First-principles data

We ran ωB97M-V without VV10//ωB97X-D3(BJ) on gaseous La(NH2)(NMe2)2 (name: amidobis(dimethylamido)lanthanum) and found that its dipole moment is 0.08 D. When solid Mg(C9H15BN)2 (C9H15BN has SMILES CC1=CB(N(C)C)C=C(C)[CH-]1) (molecular crystal, space group P21/c, 2 formula units per primitive cell) is calculated with PBE0-D4//rev-vdW-DF2 (remark: the same calculation in rev-vdW-DF2 missed its lab check on differences between like compounds; melting and decomposition are ignored; this method overstates metal-organics' vapor pressures, on average over tenfold; a very soft mode may overstate the entropy and pressure), the log10 of the vapor pressure in Pa (25 °C) is 0.2, the log10 of the vapor pressure in Pa (100 °C) is 3.8, the log10 of the vapor pressure in Pa (150 °C) is 5.5, the log10 of the vapor pressure in Pa (200 °C) is 6.8 and the sublimation temperature at a vapor pressure of 1 Torr is 334 K.